DFT results

In2AsSb (P3m1), neutral Sb-on-As antisite, 36-atom cell / HSEsol / computed gap between filled and empty levels 0.188 eV
tin lead oxide (Sn2PbO4) (P42/mbc) / DFT (PBEsol) / elastic constant C44 18.86 GPa / highest zone-centre vibration of the computed cell 527.5 cm⁻¹ / energy of mixing from Pb3O4 and Sn3O4 in the P42/mbc structure 217.9 meV/atom / Poisson's ratio (Hill average) 0.368
zinc-blende ZnSe (F-43m) / DFT (LDA) / computed band gap 1.3 eV; vs measured: band gap 2.58 eV (298 K)
K4ZnCSe (R3m), (11-20)-oriented surface, 5.5 Å film / DFT (PBE) / surface energy 0.2 J/m2
Au-Cu-Sn compound AuCuSn2 (Imm2), (010)-oriented surface, 5.2 Å film / DFT (PBEsol) / work function 4.4 eV
zinc oxide (F-43m), (110)-oriented surface, 6.4 Å film / PBEsol+D3 / electron affinity 4.3 eV; vs measured: ZnO (wurtzite, P63mc): electron affinity 4.35 eV
ScInNb2S4Se4 (Cm) / PBE+D3(BJ) / density of states within about 0.4 eV of the Fermi level 0.255 states/eV per atom
niobium nitride, (10-10)-oriented film, about 8 Å thick / DFT (PBE) / work function 3.6 eV
NaAgSe (P4/nmm) / PBE0 / computed widest gap near the Fermi level 1.946 eV / computed gap between filled and empty levels 1.946 eV
AgCuBr2 (P3m1), (11-20) surface, 6.3 Å film / DFT (LDA) (remark: doubtful: it includes the strain energy of another functional's geometry) / surface energy 0.2 J/m2
MnSb4, (110) film, about 8 Å thick, with Bi for the outermost Sb / DFT (PBE) / density of states within about 0.2 eV of the Fermi level 0.610 states/eV per atom / spin polarisation near the Fermi level 10.47 % / largest spin moment on one atom 3.556 μB
TiNbCN (P4/mmm), neutral V(N), 32-atom cell / DFT (PBEsol) / density of states within about 0.4 eV of the Fermi level 0.384 states/eV per atom
calcium magnesium selenide (CaMgSe2) (P4/mmm) / DFT (LDA) / volume 22 Å³/atom
Fe2PtNi (Cmmm), neutral Pt vacancy, 32-atom cell, from the pure elements / MACE-MPA-0 (machine-learned potential) / formation energy 2.4 eV
Ta2AsP, (010)-oriented film, about 8 Å thick ({100} on the underlying tetragonal axes), with Bi for the outermost As / PW91 / density of states within about 0.2 eV of the Fermi level 0.440 states/eV per atom
Au-Cu-Sn compound AuCu2Sn (Ama2) / PET-OMAD-S (machine-learned potential) (remark: without LO-TO splitting) / highest zone-center phonon frequency 195 cm-1
NiSb2 (Pnnm), (010) surface, 9.6 Å film / DFT (PBEsol) (remark: doubtful: it includes the strain energy of another functional's geometry) / surface energy 0.9 J/m2
zinc silicon nitride (R-3m), neutral V(Si), 28-atom cell, from the pure elements / AM05 (remark: doubtful: it includes the strain energy of another functional's geometry) / formation energy 7.9 eV
Li6SbAsO8 (P2), neutral V(Li) (site 3 of 6), 32-atom cell, from the pure elements / SevenNet-l3i5 (machine-learned potential) / formation energy 4.1 eV
silver indium bismuth oxide (Ag3In2BiO6) (C2/m) / SevenNet-0 (machine-learned potential) / formation energy -1.0 eV/atom
rock-salt scandium monoselenide, (001)-oriented surface, 10.8 Å film / DFT (r2SCAN) / computed band gap 0.0 eV
W-Au compound W3Au (Fm-3m) / DFT (r2SCAN) (remark: doubtful: the cell and its end members may not have kept one structure) / energy of mixing from Au and W in the Im-3m structure 595.9 meV/atom
hafnium zirconium platinum selenide (HfZrPt2Se8) (C2/m) / PBE+D3(BJ) / mean distance from Hf to its 6 nearest neighbours 2.661 Å / mean distance from Zr to its 6 nearest neighbours 2.682 Å
BaSrZrTiO6 (Pm) / rev-vdW-DF2 / hole mass (harmonic mean over directions) 1.376 m_e
antifluorite rubidium sulfide (Fm-3m), neutral V(Rb), 24-atom cell / DFT (PBE) / net spin moment of the cell 1 μB / largest spin moment on one atom 0.076 μB
trigonal Te (P3121), (0001) surface, 6.0 Å film / DFT (r2SCAN) / ionization energy 5.5 eV; vs measured: Te (P3121): ionisation energy 4.9 eV (photoemission threshold)
Ga5AlN6 (R3), As substituting for N (site 2 of 4), 1 in 24 / LAK (remark: doubtful: it includes the strain energy of another functional's geometry) / substitution energy 3.6 eV
tantalum hafnium silicide (Ta2HfSi6) (C222), (001)-oriented surface, 6.6 Å film / DFT (PBE) / density of states within about 0.2 eV of the Fermi level 0.927 states/eV per atom
cubic perovskite strontium titanate, neutral Ti(Sr), 40-atom cell, from the pure elements / PET-OMat-S+D3(BJ) (machine-learned potential) / formation energy 5.1 eV
titanium ruthenium oxide (TiRuO4) (P-421m), (100)-oriented surface, 7.0 Å film / DFT (PBE) / density of states within about 0.2 eV of the Fermi level 0.783 states/eV per atom
lanthanum manganese silicide (LaMnSi2) (Cmcm), (001)-oriented surface, 8.1 Å film / RPBE / net magnetic moment 0.6 μB/atom
SnSi3Ge4 (C2), Ga(Si) (site 3 of 3), 1 in 12 / optB88-vdW (remark: doubtful: it includes the strain energy of another functional's geometry) / substitution energy -0.1 eV